Simulation summary

Calculations on the band of the antisymmetric Si-O stretch of OH bonded to Si (mixed with the bend of OH bonded to Si; 2 modes per cell) at the reacting site before the step O-H* + HfCl4 → O-HfCl3* + HCl on α-quartz SiO$_2$(0001) surface with 9.7 geminal silanols/nm² (cell area 1.4 nm²) with r2SCAN+rVV10 yield a mean length of the stretching bonds of 1.624 Å, a Cartesian force constant between the bond's two atoms (along the bond) of 26.6 eV/Å² and a share of the named motion in the band of 62 %.